{"formula": "Mg3Ir2PtIn3", "sg": "P-62m, No. 189", "case": "(10-10) face, 13.2 Å film", "xc": "PBEsol", "average DOS within approximately ±0.2 eV of the Fermi level [states/eV per atom]": 0.404}
{"formula": "TiTaCN", "sg": "R3m, No. 160", "case": "(11-20) face, 9.2 Å film", "xc": "r2SCAN", "remark": "doubtful", "average DOS within approximately ±0.2 eV of the Fermi level [states/eV per atom]": 0.289}
{"formula": "Ca3PdCu", "sg": "P2_1/m, No. 11", "case": "(010) face, 6.3 Å film", "xc": "optB88-vdW", "average DOS within approximately ±0.2 eV of the Fermi level [states/eV per atom]": 0.583}
{"formula": "LaTiO3", "sg": "C2/m", "case": "(100) surface, 13.1 Å film", "xc": "OFR2", "average DOS within approximately ±0.2 eV of the Fermi level [states/eV per atom]": 0.227}
{"formula": "CaLa3Pt2", "sg": "Pmc21", "case": "(110) surface, 8.6 Å film", "xc": "PBEsol", "average DOS within approximately ±0.2 eV of the Fermi level [states/eV per atom]": 1.064}
{"formula": "ZrPdIn2", "sg": "Cmcm, No. 63", "case": "(001) face, 13.9 Å film", "xc": "HSE06", "average DOS within approximately ±0.2 eV of the Fermi level [states/eV per atom]": 0.404}
{"formula": "MgCo2B2", "sg": "I4/mmm, No. 139", "xc": "r2SCAN", "average DOS within approximately ±0.2 eV of the Fermi level [states/eV per atom]": 0.228}
{"formula": "LaPd5Al2", "sg": "I4/mmm, No. 139", "case": "(100) face, 10.4 Å film", "xc": "HSEsol", "average DOS within approximately ±0.2 eV of the Fermi level [states/eV per atom]": 0.358}
{"formula": "Y2RuIn3", "sg": "P63/mmc", "case": "(10-10) surface, 5.0 Å film", "xc": "HSE06", "average DOS within approximately ±0.2 eV of the Fermi level [states/eV per atom]": 0.560}
{"formula": "molybdenum ditelluride", "sg": "P2_1/m, No. 11", "case": "nanosheet, 1 layer", "xc": "HSE06+D3(BJ)", "remark": "doubtful: the average over energy may be far from the value at the Fermi level itself, and can even change the other way", "average DOS within approximately ±0.2 eV of the Fermi level [states/eV per atom]": 0.107}
{"formula": "Sr2P", "sg": "R-3m, No. 166", "case": "(11-20) face, 11.1 Å film", "xc": "HSE06", "average DOS within approximately ±0.2 eV of the Fermi level [states/eV per atom]": 0.240}
{"formula": "Zr2TiNbN4", "sg": "P-6m2, No. 187", "case": "(11-20) face, 6.1 Å film", "xc": "PBEsol", "average DOS within approximately ±0.2 eV of the Fermi level [states/eV per atom]": 0.558}